First-principles data

r²SCAN+rVV10 run on TiO₂ in the rutile structure with Ga on 1 of the Ti sites and Cl on 1 of the O sites in 16 formula units, energetically most favorable arrangement found, stress-free monoclinic cell (Cm) (remark: not checked against measurements; the rutile cell can't hold a distortion that may lower it) finished: effective number of neighbours coordinating gallium = 6, largest deviation of Ga from its ideal lattice site = 0.09 Å, largest deviation of O from its ideal lattice site = 0.15 Å, largest deviation of Cl from its ideal lattice site = 0.08 Å
r²SCAN+rVV10 run on zinc blende GaN co-doped with 37.5% Mg and 12.5% W on the cation sites, zero stress, one Ga₂₄Mg₁₈W₆N₄₈ special quasirandom structure (SQS) finished: effective number of nearest neighbors of Ga = 3.7, mean bond length around Ga = 1.940 Å, effective number of nearest neighbors of Mg = 3.8, mean bond length around Mg = 2.059 Å, effective number of nearest neighbors of W = 3.9, mean bond length around W = 1.867 Å
r²SCAN+rVV10 run on Zn/Ti co-substituted GaN in the layered hexagonal phase, kept flat, with cation-site fractions of 8.33% and 8.33%, respectively, εxx = εyy = +2% referred to the wurtzite phase's (0001) plane, one SQS realization, Ga₄₀Zn₄Ti₄N₄₈ finished: effective number of nearest neighbors of Ga = 3.3, mean bond length around Ga = 1.898 Å, effective number of nearest neighbors of Zn = 3.1, mean bond length around Zn = 1.940 Å, effective number of nearest neighbors of Ti = 3.9, mean bond length around Ti = 1.932 Å